Calculated properties

CF2 adsorbed on fluorinated anatase TiO2(101), with 5.2 terminal F and 5.2 bridging F per nm², coverage 0.86 per nm², intact
functional: r²SCAN+rVV10
remark: at best metastable, as a reacted form is lower in r2SCAN+rVV10
net Bader charge on the adsorbate: 0.15 e
vacuum level shift on adsorption: -0.64 eV

amorphous SiO2 of low density, one HCl molecule, at one cell's lowest site, centred 3.28 Å from the nearest atom of the undisturbed glass, closest contact H to O 2.03 Å, at rest
functional: r²SCAN+rVV10
remark: the glass is a bond-switching model
Bader charge of the molecule: 0.00 e
bond length in the molecule: 1.290 Å
largest displacement of an atom of the glass: 0.06 Å
strain energy of the glass: 0.02 eV

zinc-blende InP (F-43m), Cl on P's site, charge +2
functional: HSE06
on-site force constant of Cl (in any direction): 1.8 eV/Å²

ruthenium (P6_3/mmc), suspended (10-10)-oriented film, 1.41 nm in thickness,, 12 atomic planes, top and bottom Ru-terminated, each 0.78 Å from the next plane inward as cut, 300 K, [1-210] transport direction, from projections on atom-centered spheres
functional: r²SCAN
remark: magnetic here, unlike the bulk, perhaps spuriously; functionals differ widely on its moments
share of the ballistic conductance (layer 7 from the top): 8.0 %
share of the ballistic conductance (layer 8 from the top): 7.1 %
share of the ballistic conductance (layer 9 from the top): 6.9 %
share of the ballistic conductance (layer 10 from the top): 8.1 %
share of the ballistic conductance (layer 11 from the top): 9.7 %
share of the ballistic conductance (layer 12 from the top): 10.1 %

underdense amorphous InGaZnO4 of density 4.75 g/cm³, In atom (bonded to 5 O; 3.22 Å from the defect) at interstitial H (charge +1; as a hydroxyl; nearest metals In at 2.7 Å, In at 2.8 Å, Zn at 2.9 Å, In at 3.2 Å and In at 3.6 Å)
functional: LAK on r²SCAN geometries
remark: such values missed their lab check, which had only other elements; a learned potential made the glass; includes a lasting rearrangement of the glass
quadrupole coupling C_Q of ¹¹⁵In: 338 MHz

(110) 180° DW in polar Pca21-phase Zr0.75Hf0.25O2, a twin that exchanges a and b, by the operation (b,-a,-c), cations ordered with one Hf in each 12-atom cell
functional: r²SCAN
remark: not checked against measurements; the cell's two walls differ
wall energy: 497.6 mJ/m²
barrier for the whole wall to move one step (with oxygen staying in its cation tetrahedron): 62.8 mJ/m²

anatase-type TiO2 containing 1 interstitial H and 1 Ti-site La for every 8 formula units, stress-free P1 structure, lowest-energy arrangement identified, parent anatase axes, a ≤ b
functional: r²SCAN+rVV10
remark: not checked against measurements
lattice constant a: 3.738 Å
lattice constant b: 3.750 Å
lattice constant c: 10.473 Å
volume per formula unit: 36.68 Å³
largest deviation of a cell angle from 90°: 2.0 degrees

N_O defect in a-In-Ga-Zn-O with a cation ratio of In:Ga:Zn = 4:1:1, at the oxygen site with four indium nearest neighbours at 2.12, 2.15, 2.17 and 2.20 Å prior to defect formation
functional: HISS
remark: a learned potential made the glass; not checked against measurements, and a related check on crystals missed; one site in one model
transition level below conduction band (+1/-1): 1.15 eV
transition level above valence band (+1/-1): 1.83 eV

sixth transition state in the aqueous cleavage of the Si-N bond of Si(OSiH3)(NH2)2-NHSiH3 (a cluster model of silicon oxynitride) by water (helped by H3PO4), 3 further explicit waters, etchant at 1 mol/L, associative path; at this point: 2 H transfers
functional: ωB97M-V/SMD//B3LYP-D4
Si-N Wiberg bond order (bond to the leaving group): 0.62
intrinsic atomic orbital charge on the central Si: 1.80 e
intrinsic atomic orbital charge on the leaving N: -1.07 e

iridium (Fm-3m), randomly distributed H interstitials, 2.9 for every 100 atomic sites of the perfect crystal
functional: GGA-PBEsol
density: 22.5 g/cm³
volume change from the perfect crystal with as many sites (uncertain by 0.5 points or more): 0.5 %

Zn and Ti co-doped wurtzite AlN (16.7% and 16.7% of cation sites, respectively), (0001) thin film under 0% biaxial strain, one quasirandom Al32Zn8Ti8N48 supercell
functional: r²SCAN+rVV10
effective coordination number of Al: 3.9
mean bond length of Al: 1.890 Å
effective coordination number of Zn: 3.9
mean bond length of Zn: 2.023 Å
effective coordination number of Ti: 3.9
mean bond length of Ti: 1.920 Å

β-Si3N4(0001) slab terminated by 6.0 NH2 and 6.0 NH per square nanometer of surface, C atom (in C5H15N2Si; bonded to 3 H and Si) of the adsorbed product of the step N-H* + SiMe2(NMe2)2 → N-SiMe(NMe2)2* + CH4, at a coverage of 0.67/nm²
functional: HSE06 ΔSCF on r²SCAN+rVV10 geometries
remark: its lab check passed, but had no case like this; the product may have lower forms
core-level C 1s binding energy (from the vacuum level of the adsorbate-free surface, calibrated to one measured line): 288.23 eV

scission of HCHO* into HCO* and H* on the (011) face of PtSi terminated by Si (axes b < a < c)
functional: harmonic transition-state theory on RPBE//rev-vdW-DF2
log10 of the forward rate constant in s⁻¹ (200 °C): -2.1
log10 of the forward rate constant in s⁻¹ (300 °C): 0.5
log10 of the forward rate constant in s⁻¹ (400 °C): 2.4
log10 of the backward rate constant in s⁻¹ (300 °C, per site at unit coverages): 4.9
log10 of the reaction probability per collision from the gas (300 °C): -4.3

aqueous cleavage of the B-O bond of B(OH)2-OSi(OH)3 (a cluster model of borosilicate glass) by water (helped by acetic acid), explicit solvation by 3 further H2O, 1 mol dm⁻³ etchant, associative mechanism as an alternative to the lowest route found
functional: r²SCAN-D4/SMD//B3LYP-D4
remark: this method missed its lab check
Gibbs energy barrier at 25 °C (largest rise from the reactants or any minimum reached first): 39.8 kJ/mol

rearranged form of bare β-Ga2O3(010), after adsorbing 5.1 HBr per nm², removal of one surface atom as GaBr3(g), 1.37 nm² cell
functional: r²SCAN+rVV10
remark: not checked against measurements; a rebuilt layer, which a real surface needn't reach; an upper bound
removal energy (at the easiest site found, with any ligands taken from the surface): 4.34 eV

reaction Ni(CH3N(CH2)CH2CH(CH3)O)(dmap)* → Ni(dmap)* + CH3N(CH2)CH2CH(CH3)O* on Ni-terminated δ-Ni2Si(100) (axes b < a < c), dmap: 1-dimethylamino-2-propoxide
functional: r²SCAN+rVV10//rev-vdW-DF2
remark: this method puts whole depositions too far uphill
reaction energy (each species adsorbed separately): -0.76 eV

Si2H6* → 2 SiH3* on Cl-precovered Mo(110) (8.9 Cl/nm²), supercell area of 1.12 nm²
functional: harmonic transition-state theory on rev-vdW-DF2
remark: this method missed its lab check on clean surfaces' barriers; the layer rearranges into a higher form than its reference, and a lower one may exist; only an estimate, as no saddle converged
log10 of the backward rate constant in s⁻¹ (300 °C, per site at unit coverages): 6.1
log10 of the reaction probability per collision from the gas (300 °C, if the layer doesn't block it): -13.9

gas-phase reaction SiI2 → SiI + I
functional: CCSD(T)//PBE0-D3(BJ)
bond dissociation enthalpy at 298 K: 266.1 kJ/mol

gas-phase dissociation SiCpH3 → SiH3 + Cp
functional: B2GP-PLYP-D3(BJ)//ωB97X-D3(BJ)
remark: not checked against measurements
bond dissociation energy at 0 K: 3.00 eV

isolated neutral H–W atom pair, lowest-energy spin-unrestricted solution found
functional: scalar-relativistic r²SCAN
expectation value of S² (1.3 Å apart): 8.76
expectation value of S² (1.4 Å apart): 8.76

Br-for-Se substitution in a freestanding monolayer of InSe
functional: r²SCAN+rVV10 + SOC
remark: a shallow level, mostly set by the cell's size; depends on the cell's size; such values missed their lab check
transition level above valence band (+1/0): 1.67 eV
transition level below conduction band (+1/0): 0.38 eV
transition level relative to the vacuum level (+1/0): -4.57 eV

pristine copper (111) substrate, surface Cu atom (bonded to 9 Cu, and to O of the adsorbate; 0.1 Å above the adsorbate-free surface's top heavy atom; one of 4 alike) beside intact adsorbed O2, at a coverage of 1.14/nm²
functional: r²SCAN on r²SCAN+rVV10 geometries
Bader charge of Cu (ground state): 0.20 e
Bader charge of Cu (with the core hole, counting its charge): 0.69 e
range of the initial-state Cu 2p3/2 shifts over the like atoms (highest less lowest): 0.28 eV

Pca21-phase Hf0.5Zr0.5O2 doped with 12.5% Gd and 6.25% Ge (cation-site basis) and containing 3.12% compensating O vacancies (O-site basis), relaxed lattice parameters and positions (zero stress), one Hf13Zr13Gd4Ge2O62 SQS, no configurational averaging
functional: GGA-PBEsol
mean static permittivity (at fixed strain): 25.0
static permittivity along the long axis a (at fixed strain): 22.1
static permittivity along b (at fixed strain): 26.1
static permittivity along the polar axis c (at fixed strain): 26.7

gaseous BH(PH3)⁺, cation of: hydrido(phosphine)boron
functional: ωB97M-V//ωB97X-D3(BJ)
ground-state spin multiplicity: 2

Y-substituted wurtzite Al0.67Sc0.33N (8.33% cation-site substitution), 0% biaxially strained (0001) film, disorder represented by a single Al28Sc16Y4N48 SQS, concerted polarization flip through the flat-layered hexagonal structure
functional: GGA-PBEsol
remark: the same calculation in r2SCAN+rVV10 missed its lab check; real films switch at far lower fields
intrinsic coercive field from the path's steepest slope (forward): 18.1 MV/cm
intrinsic coercive field from the path's steepest slope (backward): 18.2 MV/cm

perovskite SrTiO3:Ca (4 Ca_Sr per 8 f.u.), one quasi-random cell, (110) film at +2% biaxial strain, space group P1, pseudocubic axes a ≤ b, single domain at 0 K and fixed strain
functional: GGA-PBEsol
remark: the same calculation in r2SCAN+rVV10 missed its lab check; the perovskite cell's tilts and polarity may come from its cation order; for one orientation of the dopants; the cell is polar, so this may be a frozen ferroelectric's response; omits the quantum motion that keeps real SrTiO3 non-polar
mean static permittivity: 104
static permittivity normal to the film: 92.3
static permittivity along a: 147
static permittivity along b: 43.0
static permittivity along c: 122

gaseous RuO2H2, name: dihydridodioxoruthenium
functional: ωB97M-V//ωB97X-D3(BJ)
remark: not checked against measurements; unsure, as CCSD(T) disagrees
vertical electron affinity: 1.65 eV
anion vertical detachment energy: 2.51 eV

amorphous oxide of In and Ga in the atomic ratio 1:2, In atom (bonded to 6 O; 3.96 Å from the defect) at an O vacancy holding one H (charge -1; as H on metal; the missing O was bonded to 1 In and 3 Ga; nearest metals In at 2.0 Å, Ga at 2.1 Å, Ga at 2.2 Å, Ga at 2.4 Å and Ga at 3.2 Å)
functional: LAK on r²SCAN geometries
remark: such values missed their lab check, which had only other elements; a learned potential made the glass; metals trap two of the electrons, and in HSE06 such forms are almost never as stable as charge +1; the sign means little, as η is near 1
quadrupole coupling C_Q of ¹¹⁵In: 212 MHz

a free-standing (111) film of 5 cation layers cut from non-polar orthorhombic (Pbcn) HfO2, indexed on a 4.9 × 5.7 × 5.2 Å cell, with 1 HF taken up on each face per 48 Å² cell
functional: r²SCAN+rVV10
remark: not checked against measurements
mean bond length in cation layer 1 (counted from the surface, mean of both faces): 2.052 Å
mean bond length in cation layer 2 (counted from the surface, mean of both faces): 2.081 Å
mean bond length in cation layer 3 (counted from the surface, mean of both faces): 2.080 Å

clean (110) surface of tungsten, reaction Hf(NMe2)4 → C8H23HfN4* + H* (by C-H scission; Hf(NMe2)4 = tetrakis(dimethylamido)hafnium) at a full inhibitor layer of HCOOH (bound by HCOOH → CHO2* + ½ H2; 7.4 per nm²), at a gas pressure of 10 Pa, in a 1.48 nm² simulation cell
functional: transition-state theory on optB88-vdW//r²SCAN+rVV10
remark: not checked against measurements; assumes that the H is carried off; the inhibitors move aside, over an unknown barrier; with estimated vibrations
log10 of the net rate per site in s⁻¹, ignoring competing reactions (150 °C): -5.0
log10 of the net rate per site in s⁻¹, ignoring competing reactions (250 °C): -5.4
log10 of the net rate per site in s⁻¹, ignoring competing reactions (350 °C): -5.6

gas-phase reaction Cu(OiPr) → CuH + Me2CO
functional: transition-state theory on ωB97M(2)//PBE0-D3(BJ)
remark: not checked against measurements
log10 of the high-pressure rate constant in s⁻¹ (200 °C): 2.0
log10 of the high-pressure rate constant in s⁻¹ (300 °C): 4.0
log10 of the high-pressure rate constant in s⁻¹ (400 °C): 5.4

the gas-phase dissociative electron attachment e⁻ + AsH2(OMe) → AsH2⁻ + OCH3
functional: r²SCAN-D4//ωB97X-D3(BJ)
remark: not checked against measurements
thermochemical threshold energy at 0 K: 1.43 eV